Simulation summary

r²SCAN run on RaB2PbO6 [R-3], F_i^0, 30-atom cell finished: net spin magnetic moment per cell = 1 Bohr magnetons, largest on-site spin moment = 0.116 Bohr magnetons
OFR2 run on Ta6S11Br [P31m], middle pair (remark: doubtful: it includes the strain energy of another functional's geometry) finished: binding energy Eb of the defect pair (negative for attraction) = -0.262 eV
r²SCAN+rVV10 run on TaWMo [Fmm2], (100) surface plane, 7.9 Å film finished: theoretical bandgap energy = 0.00 eV
TASK run on B2 barium monotelluride, As_Te, 1 in 16 finished: net spin magnetic moment per cell = 0.939 Bohr magnetons, largest on-site spin moment = 0.250 Bohr magnetons
HSE06 run on SrPdGe3 [I4mm] finished: near-Fermi-level density of states (DOS, window half-width ≈ 0.4 eV) = 0.284 states/eV per atom
r²SCAN run on IrCu2Al9 [P4/mmm], V_Al^0 (site 3 of 4), 48-atom cell finished: mean outward NN displacement Δr around the defect = -0.051 angstrom, maximum displacement of a host atom from its unrelaxed position = 0.118 angstrom
PBEsol run on CaAg2SnS4 [I-42m], (100) surface plane, 12.2 Å film finished: E_vac − E_CBM = 4.21 eV
HSEsol run on Bi4Sb2Se4Te5 [Cm], atomically thin sheet, 2 layers finished: theoretical bandgap energy = 0.83 eV
PBEsol run on Mg3Nb2O8 [C2/m], F_O (next to 1 Nb), 1 in 16 finished: ΔE_sub = 1.19 eV
PET-OMat-S (machine-learned potential) run on CdSnPAs [I212121], Sb_As, 1 in 8 finished: ΔE_sub = 0.40 eV
r²SCAN+rVV10 run on BaScAgS2Se [Cmcm], (110) surface plane, 11.5 Å film finished: E_vac − E_CBM = 3.04 eV
LDA run on Ti6GaC [R-3], P_C, 1 in 4 finished: near-Fermi-level density of states (DOS, window half-width ≈ 0.4 eV) = 1.126 states/eV per atom
mTASK run on Cd2SnO4 [Pbam], Re substituting for Sn, 1 in 4 (remark: doubtful: differences from other cells or methods may come from unequal k-meshes, smearings or other settings) finished: largest on-site spin moment = 2.787 Bohr magnetons
EAM (force field) run on Co2Cu2Ni [C2/m] finished: bulk modulus K = 157 GPa
LDA run on Sn5GeSe6 [C2/m], neutral Se vacancy (site 1 of 2), 36-atom cell, from the pure elements (remark: doubtful: it includes the strain energy of another functional's geometry) finished: E_form = 2.18 eV
PBEsol run on Cs2NaTiF6 [Fm-3m], (110) surface, 6.2 Å film finished: magnetic moment per atom = 0.10 μ_B/atom
PBEsol run on Au2Ag8Zn [C2/m], (110) surface plane, 7.8 Å film finished: surface energy = 1.22 J m⁻²
r²SCAN-L run on Sr3Ca2Sb3 [P63/mcm] finished: near-Fermi-level density of states (DOS, window half-width ≈ 0.4 eV) = 0.294 states/eV per atom
PBEsol run on YPd2Ga [Pnma], (100) surface, 3.6 Å film finished: surface energy = 1.50 J m⁻²
rMS-RPBEl run on Zr2TiIr2RhIn3 [Amm2] (remark: doubtful: the average over energy may be far from the value at the Fermi level itself, and can even change the other way) finished: near-Fermi-level density of states (DOS, window half-width ≈ 0.4 eV) = 0.476 states/eV per atom
TM run on Ti4Mo2Si5 [C2/c], Ge substituting for Si (next to 4 Mo, 3 Si and 3 Ti), 1 in 20 finished: near-Fermi-level density of states (DOS, window half-width ≈ 0.4 eV) = 0.498 states/eV per atom
PBEsol run on Ca2BiF [P21/c], (110) surface plane, 10.6 Å film finished: E_vac − E_VBM = 3.93 eV
Stillinger-Weber (force field) run on Cd2HgSSe2 [I-4m2] finished: elastic stiffness coefficient c44 = 33.23 GPa, polycrystalline Poisson's ratio ν (Hill average) = 0.276, vL (polycrystal) = 3.855 km s⁻¹, transverse wave speed cT in a polycrystalline solid = 2.146 km s⁻¹, Debye temperature from elastic constants = 237.5 K
r²SCAN run on LuScV2O8 [I-4] finished: E_f = -3.20 eV/atom
r²SCAN run on Ir2NiO6 [P42/mnm] finished: E_f = -0.98 eV/atom
WC run on SrAg2InGa [Imm2], Ag_In^0, 25-atom cell finished: near-Fermi-level density of states (DOS, window half-width ≈ 0.4 eV) = 0.468 states/eV per atom
PBEsol run on Y3Au3Ag3In2Ga [Imm2] finished: bulk modulus K = 100 GPa
WC run on Pt3AuSb8 [R-3], Sn_Sb (next to 1 Au, 2 Pt and 1 Sb), 1 in 16 finished: near-Fermi-level density of states (DOS, window half-width ≈ 0.4 eV) = 0.279 states/eV per atom
r²SCAN run on SnPo [F-43m], (110) surface plane, 10.2 Å film finished: mean nearest-neighbor separation = 3.057 angstrom, vertical distance between the film's topmost and bottommost nuclei = 6.960 angstrom, closest atom–atom distance = 3.038 angstrom
vdW-DF2 run on FePt [C2/m], (100) surface, 8.6 Å film finished: theoretical bandgap energy = 0.00 eV; vs measured: bulk FePt (P4/mmm): band gap 0 eV (metallic, no gap)
r²SCAN run on Ti3Nb2W2N7 [P3m1], Ta substituting for Nb (site 1 of 2), 16.7% Ta finished: near-Fermi-level density of states (DOS, window half-width ≈ 0.4 eV) = 0.353 states/eV per atom
PBEsol run on UCu2As2 [P-3m1], Ag_Cu, 1 in 12 finished: ΔE_sub = 0.40 eV